Calculated properties

When triclinic CuWO4 in P-1 is calculated with rev-vdW-DF2, the elastic tensor component C33 is 176 GPa, the elastic tensor component C44 is 70.6 GPa and the elastic tensor component C66 is 70.9 GPa. We ran LAK on ThMn12-type TiBe12 and found that its V/N is 8.6 Å³ per atom. When Mg2Cu (Fddd) is measured, the formation enthalpy is -29.5 kJ/mol (orthorhombic, 298 K). When Mg2Cu in Fddd is calculated with r²SCAN, the ΔHf is -0.10 eV atom⁻¹. As measured, KN3 (I4/mcm) has a static permittivity of 6.9. When tetragonal KN3 in I4/mcm is calculated with r2SCAN+rVV10, the static relative permittivity is 5.0.